DFT results

Within r2SCAN with HSE06 band edges, fluorine incorporated on the nitrogen sublattice in sinoite (Si2ON2) (defect formation energy minimized over growth conditions) is found to have a ΔEf(q = +2) with the Fermi energy at the VBM of -1.53 eV, a ΔEf(q = +1) with the Fermi energy at the VBM of 1.28 eV, a ΔEf(q = 0) with the Fermi energy at the VBM of 3.83 eV, a ΔEf(q = -1) with the Fermi energy at the VBM of 8.26 eV, a ΔEf(q = -2) with the Fermi energy at the VBM of 13.00 eV and a ΔEf(q = -3) with the Fermi energy at the VBM of 20.34 eV.